interstitial hydrogen in amorphous InGaZnO4 quenched at 3 K/ps, mean over sites / HSE06 (remark: a learned potential made the glass; not checked against measurements; the RPA puts such levels lower in energy) / conduction band minimum minus the (+1/-1) transition level (hydride centers only at charge -1): -0.94 eV